Simulation summary

Mg3Cu2As2Te [P4/mmm] by TPSS => density of states within about 0.4 eV of the Fermi energy 0.325 states/eV per atom
GdSb, (001) slab, roughly 9 Å in thickness, outermost Gd sites occupied by Lu by DFT-PBEsol => largest atomic spin magnetic moment 7.139 Bohr magnetons
CrPt3Se8 [P2/m] by PET-OMat-S (machine-learned potential) (remark: doubtful: it includes the strain energy of another functional's geometry) => E_form -0.4 eV/atom
calcite-type FeBO3 [R-3c], Mn_Fe, sublattice concentration 1/8 by DFT-PBEsol => unit cell dimension a 4.601 angstrom, c 14.31 angstrom, average of the 6 shortest interatomic distances from the doping site 1.935 angstrom, volume change per atom -0.570 %
rock-salt NaF (0 0 1) surface [Fm-3m], film 9.0 angstroms in thickness by DFT-PBE (remark: doubtful: it includes the strain energy of another functional's geometry) => γ_surf 0.2 J m⁻²
MgZn (0 0 1) surface [C2/m], film 4.6 angstroms in thickness by DFT-PBE => avg. NN distance rNN 2.779 angstrom, slab thickness between the outermost nuclei 2.933 angstrom, min. internuclear distance 2.684 angstrom
Nb6AsP5 [C2], neutral Va_Nb (site 1 of 4), 36 atoms per supercell by DFT-PBE => average outward breathing displacement of the defect's nearest neighbours -0.013 angstrom, maximum change in position of a host atom 0.059 angstrom
Li3Au2F5 [Immm] by DFT-r2SCAN => computed band gap 0.0 eV
gamma-TiCu (1 0 0) surface, film 9.2 angstroms in thickness by DFT-PBEsol => N(EF) 0.773 states/eV per atom
Li2AgSn2 [I41/amd], (001) surface, 9.9 Å film by PET-MAD-S 1.6 (machine-learned potential) => γ_surf 1.1 J m⁻²
FeTaN2 (11-20) surface [P-6m2], film 8.8 angstroms in thickness by DFT-PBE => avg. NN distance rNN 1.992 angstrom, slab thickness between the outermost nuclei 7.444 angstrom, min. internuclear distance 1.926 angstrom
double perovskite Sr2CuWO6 by DFT-PBEsol (remark: doubtful) => density of states within about 0.4 eV of the Fermi energy 0.173 states/eV per atom, spin polarisation near the Fermi level -18.73 %
PbTaSi2C2Ge2 [P2] by PET-MAD-S 1.6 (machine-learned potential) => bulk modulus 98 GPa
Si3GeO8 [P3] by MACE-MPA-0+D3(BJ) (machine-learned potential) (remark: doubtful: the cell and its end members may not have kept one structure) => alloy formation enthalpy from the P6322 parent compounds SiO2 and GeO2 4.459 meV per atom
SnSi2Ge3 [P3m1], neutral Si-on-Sn antisite, 24-atom cell by DFT-PBEsol => density of states within about 0.4 eV of the Fermi energy 0.077 states/eV per atom
CuNi [P4/mmm] by DFT-PBEsol => E_form 0.0 eV/atom